Calculated properties

1. ZrWGe (zirconium tungsten germanide) (space group No. 129): r2SCAN meta-GGA density of states within about 0.2 eV of the Fermi level 0.620 states/eV per atom